Computed values

We ran PBE+D3(BJ) on SbNbCl₈ (space group P2, no. 3) and found that its cell volume per atom is 28.2 Å³/atom.